Computed values

Na₂KSb (Fm3̄m)
functional: r2SCAN+rVV10
3p-projected electron count per K site in the occupied bands: 6.0
VBM-referenced center of mass of the occupied K 3p partial DOS: -15.05 eV
5s-projected electron count per Sb site in the occupied bands: 1.7
VBM-referenced center of mass of the occupied Sb 5s partial DOS: -7.86 eV
5p-projected electron count per Sb site in the occupied bands: 4.8
VBM-referenced center of mass of the occupied Sb 5p partial DOS: -0.99 eV

Ga₂InSc₂ (P4/mbm)
functional: r2SCAN
4s-projected electron count per Ga site in the occupied bands: 1.1
barycentre of the filled part of the Ga 4s band referenced to the Fermi energy: -6.78 eV
4p-projected electron count per Ga site in the occupied bands: 2.5
barycentre of the filled part of the Ga 4p band referenced to the Fermi energy: -2.74 eV

Y2MgNi4Sn3 (P-4m2)
functional: r2SCAN
5p-projected electron count per Sn site in the occupied bands: 3.3
barycentre of the filled part of the Sn 5p band referenced to the Fermi energy: -3.04 eV

AlTi₁₀Sb₅ (I422)
functional: r2SCAN
3d-projected electron count per Ti site in the occupied bands: 3.1
barycentre of the filled part of the Ti 3d band referenced to the Fermi energy: -1.49 eV
3p-projected electron count per Al site in the occupied bands: 2.6
5s-projected electron count per Sb site in the occupied bands: 1.5
barycentre of the filled part of the Sb 5s band referenced to the Fermi energy: -10.59 eV
5p-projected electron count per Sb site in the occupied bands: 3.8

NiHoGe₂ (Cmcm)
functional: r2SCAN
5d-projected electron count per Ho site in the occupied bands: 2.2
barycentre of the filled part of the Ho 5d band referenced to the Fermi energy: -3.00 eV
3d-projected electron count per Ni site in the occupied bands: 8.9
barycentre of the filled part of the Ni 3d band referenced to the Fermi energy: -2.47 eV
4s-projected electron count per Ge site in the occupied bands: 1.3
barycentre of the filled part of the Ge 4s band referenced to the Fermi energy: -9.36 eV

EuB₂F₈ (C2/m)
functional: r2SCAN
5d-projected electron count per Eu site in the occupied bands: 0.5
VBM-referenced center of mass of the occupied Eu 5d partial DOS: -9.04 eV
4f-projected electron count per Eu site in the occupied bands: 7.0
VBM-referenced center of mass of the occupied Eu 4f partial DOS: -0.06 eV
2p-projected electron count per B site in the occupied bands: 0.8
VBM-referenced center of mass of the occupied B 2p partial DOS: -10.74 eV

IrY₂Ge₂ (C2/m)
functional: r2SCAN
4p-projected electron count per Ge site in the occupied bands: 3.0
barycentre of the filled part of the Ge 4p band referenced to the Fermi energy: -3.09 eV

HfMnBa₂O₆ (Fm3̄m)
functional: r2SCAN+U
2p-projected electron count per O site in the occupied bands: 5.1
VBM-referenced center of mass of the occupied O 2p partial DOS: -1.94 eV

Ag2Al2GeS6 (C2/m)
functional: r2SCAN
4d-projected electron count per Ag site in the occupied bands: 9.8
VBM-referenced center of mass of the occupied Ag 4d partial DOS: -2.99 eV
3p-projected electron count per Al site in the occupied bands: 1.7
4s-projected electron count per Ge site in the occupied bands: 1.2
VBM-referenced center of mass of the occupied Ge 4s partial DOS: -9.07 eV
4p-projected electron count per Ge site in the occupied bands: 2.2

ScZrNiSi2 (C2/m)
functional: r2SCAN
3d-projected electron count per Sc site in the occupied bands: 1.9
barycentre of the filled part of the Sc 3d band referenced to the Fermi energy: -2.19 eV
4d-projected electron count per Zr site in the occupied bands: 3.2
barycentre of the filled part of the Zr 4d band referenced to the Fermi energy: -1.89 eV
3d-projected electron count per Ni site in the occupied bands: 8.9
barycentre of the filled part of the Ni 3d band referenced to the Fermi energy: -2.35 eV

Pt7AlSn2 (I4/mmm)
functional: r2SCAN
5d-projected electron count per Pt site in the occupied bands: 9.0
barycentre of the filled part of the Pt 5d band referenced to the Fermi energy: -3.29 eV
3p-projected electron count per Al site in the occupied bands: 2.1
barycentre of the filled part of the Al 3p band referenced to the Fermi energy: -4.96 eV
5s-projected electron count per Sn site in the occupied bands: 1.4
barycentre of the filled part of the Sn 5s band referenced to the Fermi energy: -8.14 eV

ZnIn4Ga (I422)
functional: r2SCAN
4s-projected electron count per Ga site in the occupied bands: 1.3
barycentre of the filled part of the Ga 4s band referenced to the Fermi energy: -5.89 eV
4p-projected electron count per Ga site in the occupied bands: 2.3
barycentre of the filled part of the Ga 4p band referenced to the Fermi energy: -3.93 eV

Sn₃IrNi₄La₂ (P4̄m2)
functional: r2SCAN
5d-projected electron count per Ir site in the occupied bands: 8.1
barycentre of the filled part of the Ir 5d band referenced to the Fermi energy: -2.61 eV
5s-projected electron count per Sn site in the occupied bands: 1.4
barycentre of the filled part of the Sn 5s band referenced to the Fermi energy: -7.90 eV
5p-projected electron count per Sn site in the occupied bands: 3.0
barycentre of the filled part of the Sn 5p band referenced to the Fermi energy: -2.97 eV

Pt7Ge (Fm-3m)
functional: r2SCAN
5d-projected electron count per Pt site in the occupied bands: 9.0
barycentre of the filled part of the Pt 5d band referenced to the Fermi energy: -3.48 eV
4s-projected electron count per Ge site in the occupied bands: 1.6
barycentre of the filled part of the Ge 4s band referenced to the Fermi energy: -8.73 eV
4p-projected electron count per Ge site in the occupied bands: 2.5
barycentre of the filled part of the Ge 4p band referenced to the Fermi energy: -5.54 eV

Sc₆AsP₂Te₃ (C2/m)
functional: r2SCAN
3d-projected electron count per Sc site in the occupied bands: 1.9
barycentre of the filled part of the Sc 3d band referenced to the Fermi energy: -2.93 eV
4s-projected electron count per As site in the occupied bands: 1.6
barycentre of the filled part of the As 4s band referenced to the Fermi energy: -11.50 eV
4p-projected electron count per As site in the occupied bands: 4.1
barycentre of the filled part of the As 4p band referenced to the Fermi energy: -3.37 eV

HfNi9Sn2 (P4/mmm)
functional: r2SCAN
5p-projected electron count per Sn site in the occupied bands: 3.0
barycentre of the filled part of the Sn 5p band referenced to the Fermi energy: -4.57 eV

SnCa₂BaBr₈ (P2/m)
functional: r2SCAN+rVV10
5p-projected electron count per Ba site in the occupied bands: 6.0
VBM-referenced center of mass of the occupied Ba 5p partial DOS: -11.99 eV
5s-projected electron count per Sn site in the occupied bands: 2.0
VBM-referenced center of mass of the occupied Sn 5s partial DOS: -4.83 eV
5p-projected electron count per Sn site in the occupied bands: 1.4
4p-projected electron count per Br site in the occupied bands: 5.7

scandium zirconate (P1̄)
functional: r2SCAN
3d-projected electron count per Sc site in the occupied bands: 1.2
VBM-referenced center of mass of the occupied Sc 3d partial DOS: -2.42 eV
4d-projected electron count per Zr site in the occupied bands: 1.7
VBM-referenced center of mass of the occupied Zr 4d partial DOS: -3.02 eV
2p-projected electron count per O site in the occupied bands: 5.0
VBM-referenced center of mass of the occupied O 2p partial DOS: -1.95 eV

UY₃Cs₄Se₈ (R3̄m)
functional: r2SCAN+rVV10
4p-projected electron count per Se site in the occupied bands: 4.9
VBM-referenced center of mass of the occupied Se 4p partial DOS: -3.44 eV

IrSc₃Ge₂ (Pnma)
functional: r2SCAN
3d-projected electron count per Sc site in the occupied bands: 1.8
barycentre of the filled part of the Sc 3d band referenced to the Fermi energy: -2.05 eV
5d-projected electron count per Ir site in the occupied bands: 8.1
barycentre of the filled part of the Ir 5d band referenced to the Fermi energy: -3.13 eV
4s-projected electron count per Ge site in the occupied bands: 1.4
barycentre of the filled part of the Ge 4s band referenced to the Fermi energy: -8.86 eV

GaPd₄MgSc₂ (R3̄m)
functional: r2SCAN
3d-projected electron count per Sc site in the occupied bands: 1.7
barycentre of the filled part of the Sc 3d band referenced to the Fermi energy: -2.67 eV
4d-projected electron count per Pd site in the occupied bands: 9.4
barycentre of the filled part of the Pd 4d band referenced to the Fermi energy: -3.52 eV
4s-projected electron count per Ga site in the occupied bands: 1.2
barycentre of the filled part of the Ga 4s band referenced to the Fermi energy: -6.78 eV

PtLa₂ (Pnma)
functional: r2SCAN
5d-projected electron count per La site in the occupied bands: 2.2
barycentre of the filled part of the La 5d band referenced to the Fermi energy: -1.86 eV
4f-projected electron count per La site in the occupied bands: 0.2
barycentre of the filled part of the La 4f band referenced to the Fermi energy: -2.00 eV
5d-projected electron count per Pt site in the occupied bands: 8.8
barycentre of the filled part of the Pt 5d band referenced to the Fermi energy: -3.50 eV

WLa₂O₆ (P2₁2₁2₁)
functional: r2SCAN
5d-projected electron count per La site in the occupied bands: 1.1
VBM-referenced center of mass of the occupied La 5d partial DOS: -2.44 eV
4f-projected electron count per La site in the occupied bands: 0.2
VBM-referenced center of mass of the occupied La 4f partial DOS: -1.37 eV
5d-projected electron count per W site in the occupied bands: 3.0
VBM-referenced center of mass of the occupied W 5d partial DOS: -3.93 eV

Sn₆NpLa (P4/mmm)
functional: r2SCAN
5d-projected electron count per La site in the occupied bands: 2.4
barycentre of the filled part of the La 5d band referenced to the Fermi energy: -3.00 eV
4f-projected electron count per La site in the occupied bands: 0.2
barycentre of the filled part of the La 4f band referenced to the Fermi energy: -1.18 eV
6d-projected electron count per Np site in the occupied bands: 2.6
barycentre of the filled part of the Np 6d band referenced to the Fermi energy: -3.33 eV

Rh₂Nb₅Ta₄ (C2/m)
functional: r2SCAN
5d-projected electron count per Ta site in the occupied bands: 3.9
barycentre of the filled part of the Ta 5d band referenced to the Fermi energy: -2.19 eV
4d-projected electron count per Nb site in the occupied bands: 4.2
barycentre of the filled part of the Nb 4d band referenced to the Fermi energy: -2.09 eV
4d-projected electron count per Rh site in the occupied bands: 8.2
barycentre of the filled part of the Rh 4d band referenced to the Fermi energy: -3.39 eV

Ti8C3P2N3 (P-3m1)
functional: r2SCAN
3d-projected electron count per Ti site in the occupied bands: 2.7
barycentre of the filled part of the Ti 3d band referenced to the Fermi energy: -3.25 eV
2p-projected electron count per C site in the occupied bands: 3.3
barycentre of the filled part of the C 2p band referenced to the Fermi energy: -3.30 eV
3p-projected electron count per P site in the occupied bands: 3.7
barycentre of the filled part of the P 3p band referenced to the Fermi energy: -3.69 eV

BaVO₆As (P2₁/c)
functional: r2SCAN
5p-projected electron count per Ba site in the occupied bands: 5.9
VBM-referenced center of mass of the occupied Ba 5p partial DOS: -9.83 eV
3d-projected electron count per V site in the occupied bands: 2.9
VBM-referenced center of mass of the occupied V 3d partial DOS: -3.00 eV
4s-projected electron count per As site in the occupied bands: 0.5
VBM-referenced center of mass of the occupied As 4s partial DOS: -7.93 eV

NaLiAlF5 (C2/c)
functional: r2SCAN
3p-projected electron count per Al site in the occupied bands: 0.5
VBM-referenced center of mass of the occupied Al 3p partial DOS: -3.03 eV
2p-projected electron count per F site in the occupied bands: 5.7
VBM-referenced center of mass of the occupied F 2p partial DOS: -1.57 eV

CaNaP₃O₉ (P1̄)
functional: r2SCAN
3p-projected electron count per P site in the occupied bands: 1.1
VBM-referenced center of mass of the occupied P 3p partial DOS: -5.46 eV
2p-projected electron count per O site in the occupied bands: 5.1
VBM-referenced center of mass of the occupied O 2p partial DOS: -2.63 eV

Y3PdIn3Si2 (P-62m)
functional: r2SCAN
4d-projected electron count per Y site in the occupied bands: 2.1
barycentre of the filled part of the Y 4d band referenced to the Fermi energy: -2.59 eV
4d-projected electron count per Pd site in the occupied bands: 9.3
barycentre of the filled part of the Pd 4d band referenced to the Fermi energy: -3.82 eV
5s-projected electron count per In site in the occupied bands: 1.0
barycentre of the filled part of the In 5s band referenced to the Fermi energy: -6.62 eV

Bi₆VO₁₆P₂ (C2)
functional: r2SCAN+U
3p-projected electron count per P site in the occupied bands: 1.1
VBM-referenced center of mass of the occupied P 3p partial DOS: -5.77 eV
2p-projected electron count per O site in the occupied bands: 5.0
VBM-referenced center of mass of the occupied O 2p partial DOS: -3.30 eV

Sn₅Pt₃Eu₂ (Cmc2₁)
functional: r2SCAN
5d-projected electron count per Eu site in the occupied bands: 1.9
barycentre of the filled part of the Eu 5d band referenced to the Fermi energy: -3.47 eV
4f-projected electron count per Eu site in the occupied bands: 6.8
barycentre of the filled part of the Eu 4f band referenced to the Fermi energy: -0.35 eV
5d-projected electron count per Pt site in the occupied bands: 9.0
barycentre of the filled part of the Pt 5d band referenced to the Fermi energy: -3.66 eV